According to DFT (r2SCAN), MnAs3 (Im-3) has a largest atomic moment of 3.55 μB, a magnetisation of 0.00 T, a size of the spin polarisation at Fermi level of 0.00 % and a lead of parallel spins over the best other order of -20 meV per magnetic atom.
At the r2SCAN+U level, V2SiO5 (Fddd) shows a largest atomic moment of 1.48 μB, a magnetisation of 0.00 T and a lead of parallel spins over the best other order of -101 meV per magnetic atom.
According to DFT (r2SCAN), NbTiC (P3m1) (remark: the magnetic order is undecided) has a largest atomic moment of 0.19 μB, a magnetisation of 0.19 T and a size of the spin polarisation at Fermi level of 43 %.
At the r2SCAN+U level, Ti4Cu3YO12 (Im-3) (remark: the magnetic order is undecided) shows a largest atomic moment of 0.50 μB, a magnetisation of 0.11 T, a size of the spin polarisation at Fermi level of 100 % and a lead of parallel spins over the best other order of 2 meV per magnetic atom.
At the r2SCAN+U+rVV10 level, Cu5O6 (C2/m) shows a largest atomic moment of 0.61 μB, a magnetisation of 0.00 T, a size of the spin polarisation at Fermi level of 0.00 % and a lead of parallel spins over the best other order of -28 meV per magnetic atom.
According to DFT (r2SCAN), Ca3CsO (Amm2) has a largest atomic moment of 0.06 μB, a magnetisation of 0.00 T and a size of the spin polarisation at Fermi level of 0.00 %.
At the r2SCAN+U level, Ni7Al2O10 (P-1) shows a largest atomic moment of 1.66 μB, a magnetisation of 0.40 T and a lead of parallel spins over the best other order of -63 meV per magnetic atom.
According to DFT (r2SCAN), CoWSi (Ama2) (remark: the magnetic order is undecided) has a largest atomic moment of 0.21 μB, a magnetisation of 0.05 T, a size of the spin polarisation at Fermi level of 1 % and a lead of parallel spins over the best other order of -0.1 meV per magnetic atom.
According to DFT (r2SCAN), PaGe2 (Fddd) (remark: the magnetic order is undecided) has a largest atomic moment of 0.23 μB, a magnetisation of 0.06 T, a size of the spin polarisation at Fermi level of 36 % and a lead of parallel spins over the best other order of 1 meV per magnetic atom.
According to r2SCAN+rVV10, Bi15ZrBa40O16 (I4/mmm) (remark: the magnetic order is undecided) has a largest atomic moment of 2.45 μB, a magnetisation of 0.00 T and a lead of parallel spins over the best other order of -1 meV per magnetic atom.
At the r2SCAN+rVV10 level, Bi2Ti2LaNaO2 (P4/nmm) shows a largest atomic moment of 0.56 μB, a magnetisation of 0.00 T, a size of the spin polarisation at Fermi level of 0.00 % and a lead of parallel spins over the best other order of -34 meV per magnetic atom.
According to DFT (r2SCAN), TiCoRh2 (P4/mmm) has a largest atomic moment of 2.11 μB, a magnetisation of 0.52 T, a size of the spin polarisation at Fermi level of 47 % and a lead of parallel spins over the best other order of 39 meV per magnetic atom.
At the DFT (r2SCAN) level, CrTa48Si15 (P1) (remark: the magnetic order is undecided) shows a largest atomic moment of 2.18 μB, a magnetisation of 0.02 T, a size of the spin polarisation at Fermi level of 0.00 % and a lead of parallel spins over the best other order of 0.0 meV per magnetic atom.
According to r2SCAN+rVV10, Ge31MoTe8Se24 (Cm) has a largest atomic moment of 2.41 μB, a magnetisation of 0.03 T, a size of the spin polarisation at Fermi level of 52 % and a lead of parallel spins over the best other order of 7 meV per magnetic atom.
According to DFT (r2SCAN), GdGe39PSe8S31 (P1) (remark: the magnetic order is undecided) has a largest atomic moment of 6.98 μB, a magnetisation of 0.04 T and a lead of parallel spins over the best other order of 0.0 meV per magnetic atom.
According to DFT (r2SCAN), Al2LuGdO6 (Pmn2_1) (remark: the magnetic order is undecided) has a largest atomic moment of 6.85 μB, a magnetisation of 0.80 T and a lead of parallel spins over the best other order of 0.0 meV per magnetic atom.
According to r2SCANh, ReZn16P7N24 (P1) (remark: the magnetic order is undecided) has a largest atomic moment of 0.82 μB and a magnetisation of 0.05 T.
According to DFT (r2SCAN), InTiRh2 (P4/mmm) (remark: the magnetic order is undecided) has a largest atomic moment of 0.33 μB, a magnetisation of 0.00 T, a size of the spin polarisation at Fermi level of 0.00 % and a lead of parallel spins over the best other order of -3 meV per magnetic atom.
At the DFT (r2SCAN) level, SmTc2Ge2 (I4/mmm) (remark: 4f moments left out) shows a largest atomic moment of 1.07 μB, a magnetisation of 0.32 T, a size of the spin polarisation at Fermi level of 3 % and a lead of parallel spins over the best other order of 8 meV per magnetic atom.
At the DFT (r2SCAN) level, Ti4Cr2In2N5 (P-3m1) shows a largest atomic moment of 2.28 μB, a magnetisation of 0.00 T, a size of the spin polarisation at Fermi level of 0.00 % and a lead of parallel spins over the best other order of -58 meV per magnetic atom.
At the DFT (r2SCAN) level, WFeN2 (P6_3/mmc) shows a largest atomic moment of 3.41 μB, a magnetisation of 1.19 T, a size of the spin polarisation at Fermi level of 100 % and a lead of parallel spins over the best other order of 17.6 meV per magnetic atom.
At the DFT (r2SCAN) level, FeReV6 (I4/mmm) shows a largest atomic moment of 2.00 μB, a magnetisation of 0.00 T, a size of the spin polarisation at Fermi level of 0.00 % and a lead of parallel spins over the best other order of -14 meV per magnetic atom.
According to DFT (r2SCAN), Co4NaGeO10 (C2/m) has a largest atomic moment of 0.91 μB, a magnetisation of 0.06 T and a lead of parallel spins over the best other order of -29 meV per magnetic atom.
According to r2SCAN+rVV10, Na4FeS4 (P-421c) (remark: the magnetic order is undecided) has a largest atomic moment of 3.16 μB, a magnetisation of 0.24 T and a lead of parallel spins over the best other order of 1 meV per magnetic atom.
At the r2SCAN+rVV10 level, Pt3Ba3Li3Cs (P4/nmm) shows a largest atomic moment of 0.08 μB, a magnetisation of 0.00 T, a size of the spin polarisation at Fermi level of 1 % and a lead of parallel spins over the best other order of 9 meV per magnetic atom.
At the DFT (r2SCAN) level, Os3FeMn (Cmcm) shows a largest atomic moment of 2.98 μB.
At the DFT (r2SCAN) level, SnRuTi2 (F-43m) shows a largest atomic moment of 1.24 μB, a magnetisation of 0.36 T, a size of the spin polarisation at Fermi level of 91 % and a lead of parallel spins over the best other order of 127 meV per magnetic atom.
At the DFT (r2SCAN) level, Ca3ReN3 (P63/m) (remark: the magnetic order is undecided) shows a largest atomic moment of 0.39 μB, a magnetisation of 0.19 T and a size of the spin polarisation at Fermi level of 94 %.
According to DFT (r2SCAN), FeScP (P-62m) has a largest atomic moment of 1.98 μB, a magnetisation of 0.13 T, a size of the spin polarisation at Fermi level of 34 % and a lead of parallel spins over the best other order of -48 meV per magnetic atom.
According to DFT (r2SCAN), defect chalcopyrite Ga2MnS4 has a largest atomic moment of 4.21 μB, a magnetisation of 0.00 T and a lead of parallel spins over the best other order of -7 meV per magnetic atom.
According to DFT (r2SCAN), Y4Pt2N (P4/mmm) has a largest atomic moment of 0.14 μB, a magnetisation of 0.09 T and a size of the spin polarisation at Fermi level of 32 %.
At the DFT (r2SCAN) level, Ni9Mg2La (R-3m) shows a largest atomic moment of 0.46 μB, a magnetisation of 0.23 T, a size of the spin polarisation at Fermi level of 50 % and a lead of parallel spins over the best other order of 12 meV per magnetic atom.